Formula, Symmetry, System, Functional, Remark, Result
breakdown of CHOH already adsorbed on Al/Ir-terminated IrAl(110) into CH* and OH*, -, -, harmonic transition-state theory on RPBE//rev-vdW-DF2, -, "log10 of the forward rate constant in s⁻¹ (200 °C) 7.2; log10 of the forward rate constant in s⁻¹ (300 °C) 8.2; log10 of the forward rate constant in s⁻¹ (400 °C) 8.9; log10 of the backward rate constant in s⁻¹ (300 °C, per site at unit coverages) 7.9"
amorphous InGaZnO4 generated with a cooling rate of 3 K/ps, -, "Ga atom (neighbours O at 1.82, 1.84 and 1.88 Å; nearest metal Ga at 2.58 Å; 1.98 Å from the defect) with the most spin in its sphere at an O vacancy (charge +1; the missing O was bonded to 3 Ga; nearest metals Ga at 1.8 Å, Ga at 2.0 Å, Ga at 2.4 Å, Ga at 2.8 Å and Zn at 3.4 Å)", HSE06 on r2SCAN geometries, a learned potential made the glass; this form is never the stable one in HSE06, net s spin on the atom (in its PAW sphere) 0.083 electrons; net p spin on the atom (in its PAW sphere) 0.124 electrons; net d spin on the atom (in its PAW sphere) 0.013 electrons
pristine α-Al2O3(0001), -, "surface Al atom (bonded to 3 O, and to O of the adsorbate; 0.5 Å above the adsorbate-free surface's top heavy atom) beside intact adsorbed CF3COOH, areal coverage of 0.73 per square nanometer", PBEsol ΔSCF on r2SCAN+rVV10 geometries, "its lab check passed, but had no case like this; at best metastable, as a reacted form is lower; a bond of the surface opens", core-level Al 2p3/2 binding-energy shift (relative to the substrate's own line) 0.08 eV
"amorphous Si3N4, surface groups: 4.3 NH2/nm² + 4.3 NH/nm²", -, "reaction N-[C2H6ClSi]* + MoCl5 → N-MoCl4* + [C2H6ClSi]Cl at a full inhibitor layer of dichlorodimethylsilane (bound by SiMe2Cl2 + H* → SiC2H6Cl* + HCl; 2.6 per nm²), less one molecule per cell,, 1.16 nm² surface unit cell, gas-phase pressure of 10 Pa", transition-state theory on HSE06-D3(BJ)//r2SCAN+rVV10, "not checked against measurements; a structure isn't fully relaxed; from a constrained structure, not a true saddle; its edge-sharing tetrahedra may be unusually reactive; one patch of a glass that a learned potential made; the final products' energy is unknown; the slab has a lower form; with estimated vibrations", "log10 of the net rate per site in s⁻¹, ignoring competing reactions (250 °C) -32.8; log10 of the net rate per site in s⁻¹, ignoring competing reactions (400 °C) -25.9; log10 of the net rate per site in s⁻¹, ignoring competing reactions (550 °C) -21.6"
fully strained Al0.25Ga0.75As on (001) GaAs, -, As atom (bonded to 4 Ga at 2.45 to 2.46 Å; 9.2 Å into the GaAs from the interface) in a stack, DFT-HSE06, one small model of the interface; the alloy is an ordered stand-in, intrinsic-atomic-orbital (IAO) charge of As (ground state) -0.08 e
amorphous indium gallium zinc oxide with an atomic ratio of In:Ga:Zn = 1:1:2, -, "O atom (of a hydroxyl; neighbours Ga at 1.87 Å (which has 4 O), Zn at 1.93 Å (4 O); H at 1.012 Å; 1.01 Å from the defect) at interstitial H (charge +1; as a hydroxyl; nearest metals Zn at 2.3 Å, Ga at 2.4 Å, Ga at 2.7 Å, Zn at 2.9 Å and Zn at 3.1 Å), 1 eV smearing, energy calibration from the experimental ZnO peak position", r2SCAN with a full core hole, not checked against measurements; a learned potential made the glass; includes a lasting rearrangement of the glass, peak cross-section of the O K-edge absorption (1st of 3 peaks) 0.93 Mb; peak cross-section of the O K-edge absorption (2nd of 3 peaks) 1.29 Mb; peak cross-section of the O K-edge absorption (3rd of 3 peaks) 0.41 Mb
gaseous BH(OiPr), -, name: hydrido(isopropoxo)boron, binary-encounter-Bethe (BEB) theory on Hartree-Fock orbitals with an ωB97M-V threshold, not checked against measurements, total electron-impact ionization cross section at 8 eV 0.0577 Å²; total electron-impact ionization cross section at 10 eV 0.344 Å²; total electron-impact ionization cross section at 12 eV 0.596 Å²; total electron-impact ionization cross section at 15 eV 1.23 Å²; total electron-impact ionization cross section at 20 eV 3.50 Å²; total electron-impact ionization cross section at 30 eV 7.21 Å²
gas-phase electron-impact dissociative ionization e + BCl2(NCO) → BCl2⁺ + NCO + 2e, -, -, r2SCAN-D4//ωB97X-D3(BJ), not checked against measurements, thermochemical threshold energy at 0 K 12.93 eV
tetragonal GeO2, -, "F substituting for O, [defect] = 1×10²⁰ cm⁻³, q = +1, ignoring scattering from mobile carriers", PBEsol (partly with r2SCAN force constants) + T-matrix and Boltzmann transport, the same calculation in r2SCAN missed its lab check on dopants that give free carriers; the defect's scattering is probably a little low, lattice thermal conductivity at 300 K (perpendicular to c) 33.9 W/(m K); lattice thermal conductivity at 300 K (along c) 55.1 W/(m K)
zinc blende AlN with La on 8.33% of the cation sites, -, "stress-free, one quasi-random Al44La4N48 cell", DFT-PBEsol, not checked against measurements, energy relative to the wurtzite phase 14.9 meV per formula unit
"HfCp(NMe2)3 adsorbed on Ge(100)-(2×1), with one H on each dimer atom", -, "adsorbed without dissociation, 0.78/nm²", r2SCAN+rVV10, -, shortest nonbonded distance from adsorbate Hf to surface H 3.43 Å; largest change in Hf-C bond length on adsorption -0.010 Å
reaction Ti(N(CH3)2)2Cl* + AlH(CH3)2Cl* → Ti(N(CH3)2)2(CH3)Cl* + AlH(CH3)Cl* on Al-terminated γ-TiAl(110), -, -, harmonic transition-state theory on RPBE//rev-vdW-DF2, "a bond is so stretched that an adsorbate may be little more than its pieces; a lower path, on which other bonds change too, may exist; the barrier may be far too high, as the path may not begin at the reactant's lowest pose", "log10 of the forward rate constant in s⁻¹ (200 °C, per site at unit coverages) -6.5; log10 of the forward rate constant in s⁻¹ (300 °C, per site at unit coverages) -3.2; log10 of the forward rate constant in s⁻¹ (400 °C, per site at unit coverages) -0.9"
Ag in place of one Nb atom 4.1 Å below the Si-terminated NbSi2(10-12) surface, -, -, r2SCAN+rVV10 on rescaled rev-vdW-DF2 geometries, the same calculation in rev-vdW-DF2 missed its lab check on pure metals, "substitution energy (Ag taken from solid Ag, Nb returned to solid Nb) 3.88 eV"
step in which adsorbed CH2CH and adsorbed O react to give adsorbed C2H2 and adsorbed OH on Ru(0001), -, -, harmonic transition-state theory on RPBE//rev-vdW-DF2, -, "log10 of the forward rate constant in s⁻¹ (200 °C, per site at unit coverages) -0.5; log10 of the forward rate constant in s⁻¹ (300 °C, per site at unit coverages) 1.9; log10 of the forward rate constant in s⁻¹ (400 °C, per site at unit coverages) 3.5; log10 of the backward rate constant in s⁻¹ (300 °C, per site at unit coverages) 3.3"
amorphous indium gallium zinc oxide with an atomic ratio of In:Ga:Zn = 2:1:2, -, "28 In atoms, pristine, quenched model 1", LAK on r2SCAN geometries, "such values missed their lab check, which had only other elements; a learned potential made the glass", mean size of the quadrupole coupling C_Q of ¹¹⁵In (over all) 206 MHz; mean size of the quadrupole coupling C_Q of ¹¹⁵In (over the 16 bonded to 5 O) 209 MHz; mean size of the quadrupole coupling C_Q of ¹¹⁵In (over the 9 bonded to 6 O) 201 MHz
bromellite (BeO), -, interstitial Zn, DFT-HSE06, a lower state may be missing; a charge may not be stable; the host's gap may be too narrow; this method missed its lab check, transition level above valence band (-2/-3) 8.67 eV; transition level below conduction band (-2/-3) 0.90 eV; transition level above valence band (-3/-4) 8.85 eV; transition level below conduction band (-3/-4) 0.71 eV
reaction 3/4 Mo3Si(s) + MoI4(g) → 1/4 Mo5Si3(s) + 2 MoI2(s), -, -, r2SCAN+rVV10//rev-vdW-DF2, "this method missed its lab check, putting depositions too far uphill", electronic reaction energy -2.49 eV; reaction free energy with each gas at 1 bar (200 °C) -1.30 eV; reaction free energy with each gas at 1 bar (300 °C) -1.07 eV; reaction free energy with each gas at 1 bar (400 °C) -0.84 eV
oxidation of the Ga–As bond in Ga(OH)2(H2O)-AsH2 (a cluster model of GaAs) by aqueous H2O2 in the presence of H3O⁺, -, "3 additional explicit water molecules, 1 M preassociated etchant, stepwise oxidation", ωB97M-V/SMD//B3LYP-D4, "this method missed its lab check; B3LYP-D4 and ωB97M-V disagree, so the saddle may be misplaced; probably too high, as this functional overestimates saddles with a long O-O bond; the metal has fewer neighbors than in many solids, so may react far more easily than its film; the metal may hold too few waters; ωB97M-V's barriers on metals are below measured ones", gas-phase electronic part of the Gibbs energy barrier at 25 °C 155.6 kJ/mol; continuum solvation part of the Gibbs energy barrier at 25 °C -18.3 kJ/mol; zero-point part of the Gibbs energy barrier at 25 °C -13.7 kJ/mol; thermal enthalpy part of the Gibbs energy barrier at 25 °C 2.8 kJ/mol; entropic (-TΔS) part of the Gibbs energy barrier at 25 °C -5.0 kJ/mol
GaN, P6_3mc, "Al replacing Ga at an edge-type threading dislocation with an a-type Burgers vector, Burgers vector 1/3⟨11-20⟩, line along [0001], glide plane (1-100), core structure: 5/7 ring, one defect per 10.4 Å of line", HSE06 on r2SCAN geometries, the same calculation in r2SCAN missed its lab check in Si, "binding energy to the dislocation (positive if they attract, charge 0) 0.19 eV"
zinc-blende GaP, -, Fe substituting for Ga, DD-RSH-CAM, this method missed its lab check on levels, emission width at 300 K (electron capture at charge 0) 0.21 eV
Si2N2O, Cmc21, "B on Si's site next to interstitial H, charge -1, spin 1/2, about C1 symmetry, nucleus: O with 1 B at 1.48 Å and 1 Si at 1.60 Å, 2.29 Å from the atom with the most spin", DFT-HSE06, this charge is never the stable one, isotropic ¹⁷O hyperfine coupling a -22.0 MHz; axial ¹⁷O hyperfine coupling b (A∥ = a + 2b) -7.06 MHz; quadrupole coupling eQVzz/h of ¹⁷O -6.61 MHz; field-gradient asymmetry η 0.10; net spin on the atom (in its Voronoi cell) 0.037 electrons; net s spin on the atom (in its PAW sphere) 0.003 electrons
OH/Al3Ta(110) adlayer system with Al termination, -, slab cell with a surface area of 1.4 nm², r2SCAN+rVV10//rev-vdW-DF2, "not checked against measurements; the surface itself rearranges; may be far too high, as forms that rebuild the surface were set aside", "mean formation energy per adsorbate (12.9 per nm², against H2O(g) and H2(g)) -1.54 eV"
the aqueous cleavage of the Ge-H bond of GeH(GeH3)2-H (a cluster model of germanium) by water, -, "2 further explicit waters, in pure water, direct path with no adduct", r2SCAN-D4/SMD//B3LYP-D4, this method missed its lab check, "Gibbs energy of the reactant complex relative to the separated reactants (25 °C) 19.3 kJ/mol; Gibbs energy of the transition state relative to the separated reactants (Ge-O forms, Ge-H breaks and H transfer, 25 °C) 203.9 kJ/mol; Gibbs energy of the product complex relative to the separated reactants (25 °C) 24.8 kJ/mol"
"supported Au_4 cluster on bare TiN(111), Ti-terminated", -, minimum-energy surface-parallel geometry, DFT-PBEsol, the slab's magnetism may be an artefact, shortest Au-Au distance within the cluster 2.94 Å; shortest distance to a surface Ti atom 2.58 Å; net Bader charge on the cluster -3.07 e; net Hirshfeld spin moment on the cluster 0.0 μB; adhesion energy against the free cluster frozen in this shape (positive if bound) 13.76 eV
the aqueous oxidation of the Ge-H bond of Ge(SiH3)F2-H (a cluster model of SiGe) by HO2⁻, -, "3 further explicit waters, etchant at 1 mol/L, an alternative to the lowest path found, multistep oxidation", PBE0-D3(BJ)/SMD//B3LYP-D4, this method missed its lab check; ωB97M-V's barriers for Ge and SiGe are far above those from measured etch rates, Gibbs energy barrier at 25 °C (largest rise from the reactants or any minimum reached first) 107.6 kJ/mol
Si-O bond-breaking step in the wet etch of Si(CH3)3-OSiH3 (cluster model of an organosilicate low-k dielectric) by aqueous OH⁻ with N(CH3)4⁺, -, "1 M pre-complexed etchant, +3 explicit H2O, associative route", ωB97M-V/C-PCM//B3LYP-D4, this method missed its lab check; the change with temperature is unreliable, "log10 of the Eyring rate per bond in s⁻¹ (80 °C, 1 mol/L of preassociated etchant) 2.2"
OSG (SiCOH) with two methyl groups per three Si atoms (modeled as Si27C18O45H54), -, "one Kr atom, most favorable site in one cell, center to nearest glass atom 3.12 Å before insertion, shortest contact after insertion 3.15 Å for Kr–H", PBE0-D3(BJ) on r2SCAN+rVV10 geometries, not checked against measurements; the glass is a bond-switching model, "solution energy (from the free gas, negative if bound) -0.25 eV"
step TiCl2* + H* → TiCl* + HCl* on the Si-terminated (111) facet of the C54 phase of TiSi2, -, -, optB88-vdW//rev-vdW-DF2, the same calculation in rev-vdW-DF2 missed its lab check, activation barrier from the separately adsorbed reactants 1.48 eV
the third transition state in the aqueous cleavage of the Hf-O bond of Hf(OH)3-OAl(OH)2(H2O) (a cluster model of doped or mixed HfO2) by HF2⁻, -, "3 further explicit waters, etchant at 1 mol/L, a path on which the metal first binds the new group; at this point: Hf-O breaks", ωB97M-V/SMD//B3LYP-D4, -, Hf-O Wiberg bond order (bond to the leaving group) 0.04; intrinsic atomic orbital charge on the central Hf 1.85 e; intrinsic atomic orbital charge on the leaving O -0.93 e
Ta(CH3O)2(NH)* decomposition to Ta(CH3O)(NH)* and CH3O* over the N-terminated (10-11) facet of epsilon-TaN, -, -, harmonic transition-state theory on r2SCAN+rVV10//rev-vdW-DF2, the same calculation in rev-vdW-DF2 missed its lab check on barriers; an earlier saddle may be higher, "log10 of the forward rate constant in s⁻¹ (200 °C) -0.7; log10 of the forward rate constant in s⁻¹ (300 °C) 1.8; log10 of the forward rate constant in s⁻¹ (400 °C) 3.5; log10 of the backward rate constant in s⁻¹ (300 °C, per site at unit coverages) 2.7"
*CHCHC → *CCHC + *H over Rh(111), -, -, rev-vdW-DF2, -, C-H distance in the transition state (breaking bond) 1.63 Å; magnitude of the transition state's imaginary frequency (rigid slab) 824 cm-1; net Bader charge on the adsorbate in the transition state -0.56 e; zero-point correction to the forward barrier -0.15 eV
amorphous In2O3, -, "O atom (bonded to 4 In; 3.68 Å from the defect) at an O vacancy (charge 0; the missing O was bonded to 3 In; nearest metals In at 1.7 Å, In at 2.1 Å, In at 2.3 Å, In at 3.3 Å and In at 4.0 Å)", DFT-r2SCAN, such values missed their lab check; a learned potential made the glass; the structure isn't a minimum in HSE06; it may ionize in a larger cell, quadrupole coupling C_Q of ¹⁷O 4.52 MHz; field-gradient asymmetry η 0.53